Within LDA, Hg3Cd2S2Se3 (Cm) (remark: doubtful: it includes the strain energy of another functional's geometry) is found to have a ΔEf of -0.39 eV atom⁻¹.

Ga2AlAs3 (Cmc21) (Cmc21 order with 33% unlike pairs) was studied in PBEsol, where its electron effective mass equals 0.06 m_0.

intermetallic Mo2NiCo (P4/mmm) (with the lattice vectors of Mo2RhCo) was studied in PBEsol, where its near-Fermi-level density of states (DOS, window half-width ≈ 0.2 eV) equals 0.892 states/eV per atom, its spin polarisation of the electronic states near the Fermi level equals 15.63 %, its VRH shear modulus G equals 97.75 GPa, its Hill Young's modulus EH equals 252.1 GPa, its second-order elastic constant C11 equals 274.9 GPa and its second-order elastic constant C12 equals 198.0 GPa.

Within HSE06, Y2Sc3GaN6 (yttrium scandium gallium nitride) (P4mm) (under 5 GPa) is found to have a calculated E_gap of 1.21 eV.

C10H8BrNO2S (P-1) was studied in SevenNet-0+D3(BJ) (machine-learned potential) (remark: doubtful: it relaxed to a cell whose proportions differ from the given one's by over 8%), where its VRH shear modulus G equals 4.65 GPa, its Hill Young's modulus EH equals 11.98 GPa and its Poisson's ratio (Voigt–Reuss–Hill average) equals 0.287.

Pb3Nb2ZrO9 (P-3m1) was studied in PBEsol, where its near-Fermi-level density of states (DOS, window half-width ≈ 0.4 eV) equals 0.341 states/eV per atom.

Within rev-vdW-DF2, lutetium(III) sulfide (Pnma) is found to have a ΔEf of -2.16 eV atom⁻¹.

Ba2SrCu3As3 (R32) (+0.5% uniaxial strain along [11-20]) was studied in r2SCAN, where its a-axis lattice constant equals 7.415 angstrom, its lattice constant c equals 27.41 angstrom, its density equals 5.920 g cm⁻³, its average nearest-neighbor distance ⟨dNN⟩ equals 2.749 angstrom, its shortest As nearest-neighbour distance equals 2.443 angstrom and its maximum first-shell As–neighbour separation r_max equals 2.498 angstrom.